Calculated properties

DFT-r2SCAN run on Hf3CuHgB5 (P-3m1) finished: ρ = 11.71 g/cm^3, atomisation energy per atom = 6.21 eV per atom, density of states at the Fermi energy = 0.156 per eV per atom
DFT-r2SCAN run on BaSc4Os2SnGe (No. 129) finished: ρ = 7.32 g/cm^3, atomisation energy per atom = 5.27 eV per atom, density of states at the Fermi energy = 0.386 per eV per atom
DFT-HSE06 run on CuHf3V8O24 (No. 2) finished: ρ = 4.90 g/cm^3, energy relative to competing phases = 50 meV/atom
r2SCAN+D4 run on Sb2Te3 (No. 62) finished: ρ = 6.11 g/cm^3, energy relative to competing phases = 29 meV/atom; vs experiment: Sb2Te3 (rhombohedral, R-3m): density 6.5 g/cm³
r2SCAN+rVV10 run on Ca3Pb3Bi6Te16 (R-3m) finished: ρ = 7.01 g/cm^3, energy relative to competing phases = 59 meV/atom, atomisation energy per atom = 3.15 eV per atom, density of states at the Fermi energy = 0.50 per eV per atom
DFT-r2SCAN run on CaSi4O9 (No. 12) finished: ρ = 2.70 g/cm^3, atomisation energy per atom = 6.33 eV per atom
r2SCAN+U+rVV10 run on Cr18Si5O33(CH3)5(BO3) (No. 146) finished: ρ = 3.26 g/cm^3, energy relative to competing phases = 46 meV/atom
DFT-r2SCAN run on CrV3O9 (No. 15) finished: ρ = 2.98 g/cm^3, energy relative to competing phases = 15 meV/atom, atomisation energy per atom = 5.80 eV per atom